Simulation summary

monoclinic ZrO2 (P21/c), Nb on Zr's site next to Sc on Zr's site, charge +1, spin 1/2, about C1 symmetry, nucleus: Nb with 7 O at 1.87 to 2.32 Å, part of the defect, 4.27 Å from the atom with the most spin by DD-PBE0 on HSE06 geometries (remark: transition-metal guests' couplings missed their lab check; a lower, rearranged state exists) => A_iso(⁹³Nb) 0.06 MHz, dipolar ⁹³Nb hyperfine coupling T (A∥ = A_iso + 2T) -0.14 MHz
monoclinic hafnium oxide (P21/c, No. 14), (Nb_Hf–Ba_Hf) defect complex, charge 0, spin 1/2, about C1 symmetry, nucleus: Nb with 7 O at 1.82 to 2.28 Å, part of the defect, 4.68 Å from the atom with the most spin by HSE06 hybrid DFT (remark: transition-metal guests' couplings missed their lab check; this charge is never the stable one) => A_iso(⁹³Nb) -0.49 MHz, dipolar ⁹³Nb hyperfine coupling T (A∥ = A_iso + 2T) 0.20 MHz